Task: estimate the DFT-r2SCAN result for an O atom (bonded to 2 In and 1 Zn; 2.68 Å from the defect) at interstitial H (charge +1; as a hydroxyl; nearest metals Zn at 2.4 Å, Zn at 2.5 Å, Zn at 2.6 Å, In at 2.7 Å and Zn at 2.8 Å) in non-crystalline In-Zn oxide of metal composition In:Zn = 1:3 (remark: such values missed their lab check; a learned potential made the glass; includes a lasting rearrangement of the glass).
Answer: oxygen-17 quadrupolar coupling C_Q -3.87 MHz and quadrupolar asymmetry parameter η_Q 0.86

Task: estimate the r2SCAN+rVV10 result for the reaction Mo(CO)6 → Mo(CO)5* + CO* at a full inhibitor layer of bis(dimethylamino)dimethylsilane (bound by SiMe2(NMe2)2 → SiC4H12N* + C2H6N*; 1.3 per nm²), less one molecule per cell, on W(110) (clean surface) (in-plane cell area 1.48 nm²) (remark: not checked against measurements; an unconfirmed saddle).
Answer: apparent activation energy relative to the separated reactants -5.23 eV, activation barrier relative to the adsorbed state 0.01 eV and E_TS(inhibited) − E_TS(uninhibited), each at its best site 0.37 eV

Task: estimate the DFT-PBEsol result for Hf0.5Zr0.5O2:Bi (Pca2₁, 18.8% cation-site substitution, 4.69% of O sites vacant for charge balance) (σ = 0, single SQS configuration, Hf13Zr13Bi6O61) (remark: not checked against measurements; the polar phase is strongly distorted; uncertain, as one strain is very soft).
Answer: bulk modulus (Voigt–Reuss–Hill average) 178 GPa and Hill-averaged shear modulus 67 GPa

Task: estimate the LAK on r2SCAN geometries result for an O atom (neighbours Zn at 1.92 Å (which has 4 O), In at 2.20 Å (6 O), In at 2.24 Å (6 O), In at 2.24 Å (6 O); 2.43 Å from the defect) at interstitial H (charge 0; as H on metal; nearest metals Zn at 1.8 Å, Zn at 1.8 Å, In at 3.6 Å, In at 3.6 Å and Zn at 3.6 Å) in amorphous In-Zn oxide (In:Zn = 1:1) (remark: a learned potential made the glass; this form is never the stable one in HSE06).
Answer: isotropic ¹⁷O hyperfine constant a_iso -47.5 MHz, smallest-magnitude principal value of the ¹⁷O hyperfine tensor -30.4 MHz, principal ¹⁷O HFCC (middle in magnitude) -30.5 MHz and ¹⁷O HFC tensor principal value of greatest magnitude -81.6 MHz

Q: What does PBE0-D3(BJ)//ωB97X-D3(BJ) give for the gas-phase dissociation TiCl4(SMe2) → TiCl4 + Me2S (remark: not checked against measurements)?
A: The bond dissociation energy (BDE) at 0 K is 0.57 eV.

Q: What does DFT-r2SCAN give for Ti on Al's site at the top of the slip by 1/6[11-2] on (111) in Al (space group Fm-3m) (remark: not checked against measurements)?
A: The segregation energy at the site closest to the fault plane (negative = bound) is -0.043 eV and the Δγ per 1% of sites (dilute random solution estimate) is -1.7 mJ/m².

Q: What does ωB97M-V//ωB97X-D3(BJ) give for the gas-phase dissociation AlMe(vinyl)⁻ → Al(vinyl)⁻ + CH3 (remark: not checked against measurements)?
A: The dissociation energy (T = 0 K) is 2.83 eV.

Q: What does DFT-HSE06 give for Mg/V co-substituted wurtzite AlN with cation-site fractions of 8.33% Mg and 4.17% V (zero stress, one Al42Mg4V2N48 special quasirandom structure (SQS), single-domain) (remark: not checked against measurements)?
A: The second-order elastic constant C11 is 375 GPa, the second-order elastic constant C12 is 136 GPa, the second-order elastic constant C13 is 112 GPa, the second-order elastic constant C33 is 337 GPa and the second-order elastic constant C44 is 113 GPa.

Task: estimate the DFT-r2SCAN result for amorphous indium zinc oxide (In:Zn = 1:5 in atomic ratio) with interstitial hydrogen (-1 charge state, OH with O bonded to Zn×3 (2.00/2.03/2.08 Å), d(H···O) = 1.61 Å to the next O) (remark: a learned potential made the glass; this method's wavenumbers just missed their lab check).
Answer: O-H stretching mode frequency (harmonic) 2866 cm⁻¹, O–H distance 1.008 Å and net Bader charge of H 0.61 e

Task: estimate the DFT-r2SCAN result for Cl substituting for Sc at the Σ11 (113)[1-10] symmetric tilt grain boundary in L12 Al3Sc (one solute atom per 1.11 nm²) (remark: not checked against measurements; a lower, rearranged form isn't counted).
Answer: Rice-Wang change in work of separation per solute atom, solute at its most stable site on either fracture surface (negative if embrittling) -2.70 eV, change in work of separation per unit area (solute at its most stable site on either fracture surface) -0.39 J m-2 and E_seg^FS (substitutional in bulk Al3Sc → lowest-energy site on either fracture surface, negative = bound) -4.41 eV

Q: What does ωB97M-V//ωB97X-D3(BJ) give for the gas-phase dissociative electron attachment e⁻ + ZrCp(NMe2)2 → ZrCp(NMe2) + NMe2⁻ (remark: not checked against measurements)?
A: The 0 K thermochemical limit for the reaction is 3.41 eV.

Q: What does one-shot HSE06 on r2SCAN+rVV10 orbitals and geometries give for a free-standing (011) film of 8 cation layers cut from polar orthorhombic (Pca21) HfO2 (polar axis c, at -1.5% biaxial strain, with 1 × (OH⁻ added on the positive face and H⁺ added on the negative face) per 36 Å² cell) (remark: this method missed its lab check; sensitive to the arrangement of H; the k-mesh can miss a band edge)?
A: The bulk-based ionization potential (IP) of the positive polar face is 8.08 eV and the bulk-referenced IP on the negative side of the polarization is 7.12 eV.

Q: What does HSE06 ΔSCF give for a Ga atom (bonded to 4 O at 1.83 to 1.95 Å; 2.5 Å from the defect's centre; 5.1 Å into the amorphous InGa3Zn2O8 from the interface) at an O vacancy (charge 0; 4.1 Å into the amorphous InGa3Zn2O8 from the interface) in a stack of amorphous HfO2 on an amorphous InGa3Zn2O8 substrate (remark: atoms' shifts narrowly missed their lab check; one small model of the interface; includes a wider rearrangement of the stack)?
A: The Ga 2p core-level shift with respect to the mean binding energy in the interior of a-InGa3Zn2O8 without the defect is 0.28 eV.

Q: What does ωB97M-V/SMD//B3LYP-D4 give for the aqueous cleavage of the Ge-Cl bond of Ge(OH)3-Cl by HF with H3O⁺ (3 further explicit waters, etchant at 1 mol/L, its parts already together, associative path) (remark: this method missed its lab check)?
A: The overall free-energy barrier ΔG‡ (25 °C, largest climb from the reactants or any earlier minimum) is 43.4 kJ/mol and the log10 of the Eyring rate constant per bond (s⁻¹) at 25 °C and 1 M preassociated etchant is 5.2.

Q: What does B3LYP-D4/C-PCM give for the second transition state in the aqueous oxidation of the Ge-Ge bond of GeF3-GeH3 (a cluster model of germanium) by HO2⁻ (3 further explicit waters, etchant at 1 mol/L, multistep oxidation; at this point: Ge-O forms)?
A: The Ge–Ge(leaving group) distance is 2.447 Å, the absolute value of the imaginary frequency is 56 cm⁻¹, the forming Ge–O bond distance is 2.808 Å and the bond angle between the attacking and departing groups is 77 °.

Task: estimate the LAK with a full core hole on r2SCAN geometries result for an O atom (of a hydroxyl; neighbours In at 2.07 Å (which has 4 O), In at 2.18 Å (5 O); H at 0.981 Å; 0.98 Å from the defect) at interstitial H (charge +1; as a hydroxyl; nearest metals In at 2.6 Å, In at 2.7 Å, Ga at 2.8 Å, In at 2.8 Å and Ga at 2.9 Å) in non-crystalline In-Ga oxide of metal composition In:Ga = 1:1 (1 eV broadening, energies calibrated against the measured ZnO peak) (remark: such values missed their lab check; a learned potential made the glass).
Answer: O K-edge XANES onset energy at σ = 0.25 Mb 532.60 eV, O K-edge XAS centroid (528–548 eV) 539.41 eV and energy of the absorption maximum in the single-peaked O K-edge spectrum 538.8 eV

Task: estimate the DFT-HSE06 result for interstitial-type O defect near the boundary of non-crystalline Al2O3 on non-crystalline InGaZnO4 (0.5 Å from interface 1 in a-InGaZnO4, bonded to 1 O for q = +2 and to 2 Ga + 1 Zn for q = -2) (remark: one site in one model; includes a wider rearrangement of the stack; the defect moves or rebonds away from this site; not converged with the cell's size; this method missed its lab check).
Answer: spacing of the (q/q−1) and (q+1/q) charge transition levels, U_eff = ε(q/q−1) − ε(q+1/q), at q = -1 -0.92 eV

Task: estimate the r2SCAN+rVV10 result for the reaction MoCl4* + H2 → MoHCl3* + HCl on AlN(0001), with NH2 on three in four of the top Al atoms and NH3 on the rest, carrying the product of N-H* + MoCl5 → N-MoCl4* + HCl (1.00 nm² cell) (remark: not checked against measurements; the polar slab has an unscreened field; the precursor's own reaction is doubtful).
Answer: activation barrier relative to the adsorbed state 1.31 eV, apparent activation energy relative to the separated reactants 1.30 eV, reaction energy before product desorption, relative to the separated reactants 0.63 eV, reaction energy from the separated reactants to the separated products 1.08 eV and E_des of the gaseous product 0.45 eV

Task: estimate the LAK on r2SCAN geometries result for an In atom (neighbours O at 2.13, 2.14, 2.16, 2.22 and 2.25 Å; H at 1.87 Å; nearest metal Ga at 3.07 Å; 1.87 Å from the defect) at interstitial H (charge -1; as H on metal; nearest metals In at 1.9 Å, In at 2.0 Å, In at 2.8 Å, In at 3.1 Å and In at 3.4 Å) in In-Ga-Zn oxide (amorphous, 2:2:1 metal atomic ratio) (remark: such values missed their lab check, which had only other elements; a learned potential made the glass; usually not the lowest form at this charge; the sign means little, as η is near 1).
Answer: ¹¹⁵In quadrupolar coupling constant C_Q 119 MHz and quadrupolar asymmetry parameter η_Q 0.93

Task: estimate the ωB97X-D3(BJ) result for gaseous NiHBr (name: bromohydridonickel).
Answer: Hirshfeld charge on Ni 0.39 e, Hirshfeld charge on H -0.12 e, Hirshfeld charge on Br -0.27 e, Hirshfeld spin density on Ni 1.81, Hirshfeld spin density on H 0.08 and Hirshfeld spin density on Br 0.11

Task: estimate the DFT-r2SCAN result for Zr on Ga's site in beta-Ga2O3 (space group C2/m) (on the 4i site with 6 O neighbours at a mean 2.00 Å).
Answer: QTAIM charge of the Zr atom with the defect in the +1 charge state 2.70 e

Q: What does CCSD(T)//ωB97X-D3(BJ) give for the gas-phase ion-pair formation e⁻ + AlH(SiH3) → AlH⁺ + SiH3⁻ + e⁻ (remark: not checked against measurements)?
A: The 0 K thermochemical limit for the reaction is 8.41 eV.

Q: What does RPBE//r2SCAN+rVV10 give for the reaction BH3(g) → BH2* + H* (dissociative adsorption) at the two atoms of one dimer (bare Ge and bare Ge) on clean Ge(001)-2x1 (in-plane supercell area 2.56 nm²) (remark: not checked against measurements)?
A: The E_ads before reaction (negative = bound) is -0.88 eV.

Q: What does DFT-r2SCAN give for an O atom (bonded to 3 Ga; 2.89 Å from the defect) at interstitial H (charge +1; as a hydroxyl; nearest metals Ga at 2.4 Å, Ga at 2.7 Å, In at 2.7 Å, Zn at 2.8 Å and Ga at 2.9 Å) in amorphous In-Ga-Zn oxide (In:Ga:Zn = 2:3:1) (remark: such values missed their lab check; a learned potential made the glass)?
A: The oxygen-17 quadrupolar coupling C_Q is 4.80 MHz and the quadrupolar asymmetry parameter η_Q is 0.33.

Task: estimate the LC-ωPBE-D3(BJ)/SMD//B3LYP-D4 result for F⁻-assisted hydrolysis of the Si–Ge bond in Si(GeH3)(OH)2-GeH3 (SiGe cluster model) in aqueous solution (3 extra explicit H2O, [etchant] = 1 M, direct route, no adduct) (remark: this method missed its lab check; ωB97M-V's barriers for Ge and SiGe are far above those from measured etch rates).
Answer: overall free-energy barrier ΔG‡ (25 °C, largest climb from the reactants or any earlier minimum) 78.7 kJ/mol and log10 of the pseudo-first-order Eyring rate constant per bond in s⁻¹ at 25 °C and 1 mol/L etchant -1.0

Task: estimate the ωB97M-V//ωB97X-D3(BJ) result for gaseous Y(OMe) (name: methoxoyttrium) (remark: not checked against measurements).
Answer: first vertical ionization energy 6.09 eV and ionization energy (adiabatic) 6.05 eV

Q: What does r2SCAN+rVV10 give for perovskite BaTiO3 with 1 Mg for Ba in 8 formula units (stress-free, space group P4mm) (remark: not checked against measurements)?
A: The average bond length d_av of Ba is 2.822 Å, the minimum Ba bond distance d_min is 2.705 Å, the ECN of Ba is 11.6, the largest deviation of Ba from its ideal lattice site is 0.26 Å, the average bond length d_av of Mg is 2.060 Å and the minimum Mg bond distance d_min is 2.060 Å.

Q: What does r2SCAN+rVV10 give for Ca on In's site in zinc-blende InP (space group F-43m)?
A: The QTAIM charge of the Ca atom with the defect in the 0 charge state is 1.43 e and the QTAIM charge of the Ca atom with the defect in the -1 charge state is 1.42 e.

Q: What does DFT-r2SCAN give for oxygen vacancy (V_O) in amorphous indium gallium zinc oxide with In:Ga:Zn = 4:1:1 (174-atom supercell, sample 2) (remark: a learned potential made the glass; not checked against measurements; the RPA puts such levels lower in energy; corrected for the glass's own relaxation)?
A: The E_c − E(+2/0), lowest-energy site for each charge state is -0.54 eV.

Q: What does HSE06 on r2SCAN+rVV10 geometries give for calcium and zirconium co-doped AlN, rocksalt phase, at 12.5% and 12.5% of the cation sites, respectively (σ = 0, single SQS configuration, Al36Ca6Zr6N48) (remark: not checked against measurements)?
A: The VBM position with the wurtzite VBM as zero, anion-aligned is -0.08 eV and the lowest unoccupied level relative to that of the wurtzite phase, aligned at the anions is -0.11 eV.

Task: estimate the HSE06 on r2SCAN geometries result for an O atom (bonded to 1 In and 2 Ga; 2.80 Å from the defect) at an O vacancy (charge +2; the missing O was bonded to 1 In, 1 Ga and 1 Zn; nearest metals Zn at 2.4 Å, In at 2.9 Å, Ga at 3.2 Å, Ga at 3.3 Å and Ga at 3.4 Å) in amorphous In-Ga-Zn oxide (In:Ga:Zn = 1:3:2) (remark: such values missed their lab check; a learned potential made the glass).
Answer: oxygen-17 quadrupolar coupling C_Q 5.86 MHz

Q: What does DFT-PBEsol give for cobalt cluster containing 5 atoms, supported on rhodium(111) (lowest-energy 3D or upright configuration)?
A: The shortest Co-Co bond length in the cluster is 2.28 Å, the shortest distance to a surface Rh atom is 2.37 Å, the total Bader charge of the cluster is 0.82 e, the net spin magnetization of the cluster by Hirshfeld partitioning is 10.1 μ_B and the energy to detach the cluster from the support with its shape held frozen (positive if bound) is 10.49 eV.